DFT results

At the MS2 level, SrGa2B2N (space group I4/mmm) shows a volume of 13.4 Å³ per atom.
According to DFT (LDA), Al$_4$SnSiS$_2$ (space group I-4) (remark: without LO-TO splitting) has a highest zone-center phonon of 431 cm⁻¹.
According to hybrid DFT (HSE06), ZrTiPd2Cu2In2 (space group P-4m2) has a bulk modulus of 139 GPa.
At the DFT (r2SCAN) level, V$_6$IrGe (space group Pm-3) shows a formation energy of -0.45 eV per atom.
According to MGGAC, zinc-blende indium phosphide has a computed band gap of 1.78 eV. In the lab, it shows a band gap of 1.41 eV.
At the DFT (PBEsol) level, HgGa$_2$PbCl$_4$ (space group C2/m) (remark: without LO-TO splitting) shows a highest zone-center phonon of 208 cm⁻¹.
According to DD-r2SCANH, ScGaAlN3 (space group Imm2) has a computed smallest direct gap of 3.627 eV.
At the DFT (r2SCAN) level, Ba2AlNbO6 (space group Fm-3m) shows a formation energy of -3.28 eV per atom.
At the hybrid DFT (HSE06) level, Nd$_2$AuZnSi$_2$ (space group P-6m2) (remark: doubtful: the run may have ended in a false, metastable or unconverged electronic or spin state) shows a volume of 23.1 Å³ per atom.
According to DFT (r2SCAN), Bi3SbS4O4 (space group Amm2) has a computed band gap of 0.27 eV.
According to DFT (PBEsol), magnesium hexafluorostannate (space group C2/m) (remark: without LO-TO splitting) has a highest zone-center phonon of 622 cm⁻¹.
At the AM05 level, ScIn2AlN4 (space group I-4) shows an electron effective mass of 0.33 electron masses.
At the PET-OMat-S (machine-learned potential) level, Mg4Pt3AuAlGa (space group P1) shows a formation energy of -0.72 eV per atom.
According to PET-OMAD-S (machine-learned potential), Ca$_2$Mg$_2$Si$_3$Ge$_3$ (space group Pm) has a bulk modulus of 48 GPa.
According to MACE-MPA-0 (machine-learned potential), Fe$_2$Ni$_3$ (space group I4/mmm) has a volume of 11.3 Å³ per atom.
According to DFT (PBEsol), Mg$_2$RuGa$_3$ (space group R-3m) ((0001) in-plane biaxial strain of -1%) has a volume of 16.0 Å³ per atom.
At the LDA (VWN) level, YZn$_2$SbO$_6$ (space group R3) shows a computed smallest direct gap of 2.399 eV.
At the r2SCAN+D3(BJ)-ATM level, Ba$_2$Ag$_2$Se$_3$ (space group C2/m) shows a hole mass (harmonic mean over directions) of 0.522 m_e.
At the DFT (r2SCAN) level, CsKSb$_2$SSe$_3$ (space group P1) (remark: without LO-TO splitting) shows a highest zone-center phonon of 323 cm⁻¹.
At the DFT (PBEsol) level, LiBiOSe (space group P4/nmm) (-0.75% biaxial strain in the (001) plane) shows a lowest optical phonon at the zone centre (negative if imaginary) of 54.35 cm⁻¹, a mean electronic relative permittivity of 8.841 and a long-wavelength refractive index (mean over directions) of 2.973.
At the SevenNet-0 (machine-learned potential) level, PtNi$_4$ (space group I4/m) (-1.5% axial strain in the [110] direction) shows an energy relative to the unstrained cell of 0.984 meV/atom and a uniaxial stress, positive in tension of -1.742 GPa.
According to DFT (r2SCAN), Ba$_2$WO$_5$ (space group Pnma) (+3% [001] uniaxial strain, lateral dimensions fixed) (remark: without LO-TO splitting) has a highest zone-center phonon of 833 cm⁻¹.
At the DFT (r2SCAN) level, BeZn$_2$STe$_2$ (space group P6$_3$mc) shows a hole mass (harmonic mean over directions) of 0.321 m_e.
According to SevenNet-l3i5 (machine-learned potential), PbZnS$_2$ (space group Pmn2$_1$) has a bulk modulus of 27 GPa.